With ωB97X-D3(BJ), we obtain for gaseous TaF5(C2H4) (name: (ethylene)pentafluorotantalum) a max. bond angle F-Ta-F of 168 deg.